Calculated properties

triclinic BiSrBS4 [P-1], neutral antisite sulfur on the bismuth sublattice (S_Bi), 28-atom cell
functional: MS0
total magnetic moment per cell: 0.999 μ_B
max. atomic spin moment m_s: 0.282 μ_B

monoclinic In6N2P3As [Cm], neutral vacancy on the indium sublattice (V_In) (site 2 of 4), 36-atom cell
functional: DFT-PBEsol
remark: doubtful: the moment doesn't fit the electron count, so bands are partly filled on this k-mesh
total magnetic moment per cell: 0.664 μ_B
max. atomic spin moment m_s: 0.033 μ_B

tetragonal AlZn2CuS4 [I-42m], aluminum-site titanium (Ti_Al), 1 in 5
functional: DFT-r2SCAN
total magnetic moment per cell: 1 μ_B
max. atomic spin moment m_s: 0.827 μ_B

trigonal Mo2ZrO8 [P-3m1], molybdenum-site arsenic (As_Mo), 25% As
functional: r²SCAN+D3(BJ)
total magnetic moment per cell: 1 μ_B
max. atomic spin moment m_s: 0.533 μ_B

double perovskite NiMnBi2O6 [P21/c], neutral antisite manganese on the nickel sublattice (Mn_Ni), 40-atom cell
functional: DFT-PBEsol
remark: doubtful: the moment doesn't fit the electron count, so bands are partly filled on this k-mesh
total magnetic moment per cell: 22.18 μ_B
max. atomic spin moment m_s: 3.380 μ_B

Bi2Sb4Se3Te6 [P3m1], Ti substituting for Bi (next to 6 Te), 1 in 6
functional: r²SCAN+D3(BJ)
total magnetic moment per cell: 0.999 μ_B
max. atomic spin moment m_s: 0.938 μ_B

Cd2SnO4 [Pbam], Al substituting for Sn, 1 in 4
functional: DFT-r2SCAN
total magnetic moment per cell: 1 μ_B
max. atomic spin moment m_s: 0.183 μ_B

tetragonal V2InYO8 [I-4m2], vanadium-site tin (Sn_V) (site 2 of 2), 1 in 6
functional: r²SCAN+D3(BJ)-ATM
total magnetic moment per cell: 1 μ_B
max. atomic spin moment m_s: 0.150 μ_B

monoclinic Zn2SeMoO7 [P21], oxygen-site nitrogen (N_O) (site 6 of 7), 1 in 28
functional: DFT-PBEsol
total magnetic moment per cell: 1 μ_B
max. atomic spin moment m_s: 0.482 μ_B

SrVO3 [P21/m], Sb substituting for V, 1 in 6
functional: DFT-r2SCAN
total magnetic moment per cell: 4 μ_B
max. atomic spin moment m_s: 0.753 μ_B

trigonal ZnHg2STe2 [P3m1], mercury-site copper (Cu_Hg) (next to 4 Te), 1 in 8
functional: WC
remark: doubtful: the moment doesn't fit the electron count, so bands are partly filled on this k-mesh
total magnetic moment per cell: 0.633 μ_B
max. atomic spin moment m_s: 0.085 μ_B

B-Nb2O5 [C2/c], niobium-site yttrium (Y_Nb), 1 in 8
functional: DFT-PBEsol
total magnetic moment per cell: 1.999 μ_B
max. atomic spin moment m_s: 0.556 μ_B

chalcopyrite MgSiP2 [I-42d], Bi substituting for Si, 1 in 10
functional: optB86b-vdW
total magnetic moment per cell: 0.947 μ_B
max. atomic spin moment m_s: 0.079 μ_B

scheelite-type MoBaO4 [I41/a], molybdenum-site tin (Sn_Mo), 1 in 8
functional: TASK
total magnetic moment per cell: 2.042 μ_B
max. atomic spin moment m_s: 0.389 μ_B

tetragonal AuFrCl3 [I4/mmm], gold-site nickel (Ni_Au) (4-fold site), 1 in 8
functional: PBEsol+SOC
remark: doubtful: the moment doesn't fit the electron count, so bands are partly filled on this k-mesh
total magnetic moment per cell: 0.840 μ_B
max. atomic spin moment m_s: 0.630 μ_B
largest single-atom μ_orb (magnitude): 0.032 μ_B

tetragonal GaPd14Mn [P4/mmm], palladium-site zinc (Zn_Pd) (site 2 of 5), 1 in 28
functional: DFT-HSE06
remark: doubtful
total magnetic moment per cell: 15.21 μ_B